Calculated properties

DFT-r2SCAN run on amorphous InGaZnO4 cooled from the melt at 270 K/ps, In atom (neighbours O at 2.14, 2.16, 2.25 and 2.27 Å; nearest metal Ga at 3.06 Å; 2.02 Å from the defect) with the most spin in its sphere at an O vacancy with one H 3.7 Å away (charge 0; as H on metal; the missing O was bonded to 2 In and 1 Ga; the metals nearest to the vacant site are In at 2.0 Å, Zn at 2.2 Å, Zn at 2.6 Å, Zn at 2.7 Å and Ga at 2.9 Å) (remark: a learned potential made the glass; it may ionize in a larger cell) finished: spin-up minus spin-down s-electron count in the atomic PAW sphere = 0.186 electrons, p component of the local spin magnetization in the PAW sphere = 0.067 electrons, d-projected spin population within the atomic PAW sphere = 0.001 electrons